Calculated properties

PtZnIn [F-43m] by HSE (remark: without LO-TO splitting) → ω_max(Γ) 154 cm⁻¹
Rb₂PdS₂ [#71], at the lattice parameters of K₂PdS₂ by r²SCAN (remark: without LO-TO splitting) → ω_max(Γ) 338 cm⁻¹